HSE06 on r2SCAN geometries predicts that a Ga atom (bonded to 4 O; 2.88 Å from the defect) at an O vacancy (charge +2; the missing O was bonded to 3 Ga; nearest metals Ga at 2.3 Å, Ga at 2.3 Å, Ga at 2.9 Å, Ga at 3.0 Å and Zn at 3.3 Å) in amorphous Ga-Zn mixed oxide with a molar Ga-to-Zn ratio of 5:1 (remark: such values missed their lab check; a learned potential made the glass; includes a lasting rearrangement of the glass) has a ⁷¹Ga quadrupole coupling constant (C_Q) of -15.0 MHz.
DFT (r2SCAN) gives a C dangling bond (backed by three C) near the SiO₂/diamond(111) interface (0.9 Å into the diamond from interface 2) (remark: one site in one model; shallow levels aren't counted) a stable charge with the Fermi level at the VBM of diamond of 0.00 e and a stable charge with the Fermi level at the CBM of diamond of -1 e.
HSE06 ΔSCF on r2SCAN geometries predicts that Sc on Ga's site next to interstitial H in wurtzite GaN in P63mc (charge -1, atom: N with 3 Ga at 1.90 to 1.95 Å and 1 Sc at 2.08 Å, 2.1 Å from the defect) (remark: such values missed their lab check) has an EB(N 1s) − EB(N 1s, perfect crystal) of -1.11 eV.
rev-vdW-DF2 on r2SCAN+rVV10 geometries gives one Zr atom on free-standing pristine monolayer 1T-SnS2 (remark: the same calculation in r2SCAN+rVV10 missed its lab check; may not be converged; a lower state that displaces an atom of the sheet isn't counted) a binding energy at the most stable site, relative to the free atom (positive = bound) of 6.94 eV.
harmonic transition-state theory on r2SCAN+rVV10//rev-vdW-DF2 predicts that the reaction NH3* → NH2* + H* on Rh(211) precovered with 1.7 (MeCp) per nm² (1.78 nm² cell) (remark: the same calculation in rev-vdW-DF2 missed its lab check on clean surfaces' barriers; the layer has a lower arrangement that the search missed; the slab's lower magnetic state isn't used) has a 200 °C forward rate constant, log10(k/s⁻¹) of 3.7, a 300 °C forward rate constant, log10(k/s⁻¹) of 5.2, a 400 °C forward rate constant, log10(k/s⁻¹) of 6.2 and a log₁₀(k_−1/s⁻¹), reverse step, per site with θ = 1 for each reacting adsorbate, T = 300 °C of -0.5.
r2SCAN molecular dynamics predicts that one impact of a neutral 25 eV Ne atom on freestanding 1L h-BN (normal incidence on a 0 K slab, aimed 0.1 Å off the highest B, the path missing an B at the top by 0.10 Å and an N at the top by 1.38 Å, z measured downward from the host's highest atom, negative above it) (remark: one trajectory, not a mean) has a total kinetic energy of the slab atoms after 49.7 fs of 9.07 eV, a total kinetic energy of the slab atoms after 89.8 fs of 10.17 eV and a total kinetic energy of the slab atoms after 172.7 fs of 12.35 eV.
r2SCAN molecular dynamics predicts that the recoil ejection of HfF from the surface of initially bare amorphous HfO2, then modified (O replaced by 2 F: 10.0 per nm²) (kick along the outward normal to the group HfF as a whole with ligands that it shared with its neighbours, which has 5 Hf-O, 2 Hf-F and 1 F-Hf bonds to the surface and whose Hf lies 3.97 Å below the highest atom, 1.19 nm² cell at 0 K, one trajectory after a recoil of 21.07 eV, the departing fragment being the kicked atoms with any ligands that hung on them, less any that have broken away) (remark: may be off, as the trajectory didn't conserve energy well; a learned potential made the glass) has a restoring force on the departing fragment at 109.79 fs of 0.76 eV/Å, a restoring force on the departing fragment at 130.51 fs of 4.24 eV/Å, a restoring force on the departing fragment at 154.87 fs of 4.31 eV/Å, a restoring force on the departing fragment at 191.81 fs of 0.24 eV/Å, a restoring force on the departing fragment at 239.66 fs of 1.86 eV/Å and a restoring force on the departing fragment at 298.92 fs of -0.38 eV/Å.
PBEsol (partly with r2SCAN force constants) + T-matrix and Boltzmann transport predicts that Cd on Ga's site in beta-Ga2O3 in C2/m (octahedral Ga site, charge -1, no free-carrier scattering, 1e20 defects/cm³, averaged over directions) (remark: the same calculation in r2SCAN missed its lab check on dopants that give free carriers; the defect's scattering is probably a little low) has a lattice thermal conductivity κL at 300 K including only the force-constant perturbation of the defect of 15.0 W/m·K.
harmonic transition-state theory on optB88-vdW//rev-vdW-DF2 gives the reaction cyclo[CH(SiI)CHCHCHCH]* → cyclo[CH(Si)CHCHCHCH]* + I* on Si/Ti-terminated Ti5Si3(0001) (remark: the same calculation in rev-vdW-DF2 missed its lab check on barriers; the program warned about an electronic state; no saddle, as the path falls straight to the products) a log₁₀(k_−1/s⁻¹), reverse step, per site with θ = 1 for each reacting adsorbate, T = 300 °C of 2.6.
DFT (r2SCAN) predicts that an O atom (bonded to 2 In and 2 Zn; 3.73 Å from the defect) at interstitial H (charge -1; as a hydroxyl; nearest metals Zn at 2.5 Å, In at 2.6 Å, In at 2.9 Å, In at 2.9 Å and In at 3.0 Å) in amorphous In-Zn oxide (In:Zn = 5:1) (remark: not checked against measurements; a learned potential made the glass; it may ionize in a larger cell; metals trap two of the electrons, and in HSE06 such forms are almost never as stable as charge +1; without the cell's charged background, about 0.2 eV higher per unit of positive charge; with the core hole its sign may differ) has an O 1s binding energy shift in the initial-state approximation, relative to the O mean in the pristine film of -0.27 eV and a ΔEB(O 1s, initial state) with respect to the same site in the defect-free cell of -0.02 eV.
transition-state theory on RPBE predicts that a lone Cr adatom at a square-microfaceted A step on Ni(111) (remark: the same calculation in r2SCAN+rVV10 missed its lab check on barriers) has a hop-over (roll-over) step-descent rate per path at 25 °C of 4200 s⁻¹, a hop-over (roll-over) step-descent rate per path at 100 °C of 220000 s⁻¹, a hop-over (roll-over) step-descent rate per path at 250 °C of 2.1e+07 s⁻¹ and a hop-over (roll-over) step-descent rate per path at 400 °C of 2.6e+08 s⁻¹.
r2SCAN on HSE06 geometries predicts that a defect pair of a hydrogen interstitial defect and germanium at the lanthanum position in hexagonal La₂O₃ (charge +1, spin 1/2, about Cs symmetry, nucleus: O with 1 H at 0.98 Å and 5 La at 2.58 to 2.85 Å, 3.28 Å from the atom with the most spin) (remark: this charge is never the stable one; in a test radical the isotropic part was over 25% off the all-electron value) has a ¹⁷O A_iso of -15.1 MHz and a ¹⁷O anisotropic HFCC A_aniso (A∥ = A_iso + 2A_aniso) of -3.89 MHz.
RPBE ΔSCF on r2SCAN+rVV10 geometries predicts that a Cl atom (bonded to 3 Cu of the surface) of reacted WO2Cl2 (split into ClO2W (on Cu) and Cl (on Cu)) on uncovered (111) face of copper (surface coverage 1.14 nm⁻²) (remark: its lab check passed, but had no case like this; other products may be lower) has a Cl 2p3/2 core-level binding energy relative to EF (calibrated against one experimental peak) of 198.36 eV.
DFT (r2SCAN) predicts that a Ga atom (bonded to 4 O; 3.96 Å from the defect) at two interstitial H from a split H2 (charge 0; as one H on metal and a hydroxyl; the metals nearest to either H are In at 1.8 Å, Ga at 2.3 Å, In at 2.7 Å, In at 2.7 Å and In at 2.8 Å) in amorphous In-Ga mixed oxide with a molar In-to-Ga ratio of 1:1 (remark: such values missed their lab check; a learned potential made the glass) has a ⁷¹Ga quadrupole coupling constant (C_Q) of 13.5 MHz and an electric field gradient asymmetry parameter of 0.82.
ωB97X-D3(BJ) predicts that the transition state of the gas-phase silylation Rh(Me-amd)(CO)2 + Si2H6 → Rh(SiH3)(CO)2 + SiH3N(C(CH3)(NCH3))(CH3) (singlet path, step 1 of 2; Me-amd: N,N'-dimethylacetamidinate) has a d(Rh–N) for the bond broken by the reaction of 2.06 Å, a Rh-N Mayer bond order (bond broken by the reaction) of 0.90, a length of the silicon–silicon bond that breaks during the reaction of 2.42 Å, a MBO(Si–Si), bond broken by the reaction of 0.77, a distance between the Rh and Si atoms that become bonded in the reaction of 2.60 Å and a Mayer bond order (MBO) of the Rh–Si bond created during the reaction of 0.38.
rev-vdW-DF2 gives the transition state for diffusion of B into the Sc-terminated ScSi(010) surface (axes c < a < b, 1.7 B atoms/nm², between its most stable site on the surface and that up to 2.15 Å deep) a wavenumber ν̃ of the lower of two localised B modes across the path in a static lattice of 599 1/cm and a wavenumber ν̃ of the higher of two localised B modes across the path in a static lattice of 807 1/cm.